amorphous HfO2 slab terminated by 6.7 F per nm², reaction [C2H6N]* + MoCl5 → Cl* + [C2H6N]MoCl4 at a full inhibitor layer of (dimethylamino)trimethylsilane (bound by SiMe3(NMe2) + F* → C2H6N* + SiC3H9F; 2.5 per nm²), 1.19 nm² cell | r2SCAN+rVV10 (remark: an unconfirmed saddle; one patch of a glass that a learned potential made; the slab has a lower form) | reacting Mo-N distance at the transition state: 4.36 Å | reacting Cl-Hf distance at the transition state: 3.64 Å | reacting Mo-Cl distance at the transition state: 2.40 Å | reacting N-Hf distance at the transition state: 4.04 Å
clean TiN(100), tricarbonyl(trimethylenemethane)ruthenium adsorbed on a full inhibitor layer of 1,3-diisopropylimidazol-2-ylidene (bound by IiPr → C9H15N2* + ½ H2; 1.7 per nm²), 1.78 nm² cell | transition-state theory on r2SCAN+rVV10 (remark: not checked against measurements; its electronic state is in doubt; with estimated vibrations) | Arrhenius activation energy of molecular desorption (250 °C): 0.87 eV | log10 of the prefactor of molecular desorption in s⁻¹ (250 °C): 19.3 | log10 of the rate constant of molecular desorption in s⁻¹ (150 °C): 9.0 | log10 of the rate constant of molecular desorption in s⁻¹ (250 °C): 11.0 | log10 of the rate constant of molecular desorption in s⁻¹ (350 °C): 12.3